O4Sn2Ti (P4_2/mbc) by PBEsol -> enthalpy of formation -2.10 eV per atom
AlMn (Pm-3m) by M06-SX -> net spin moment 1.84 μ_B/atom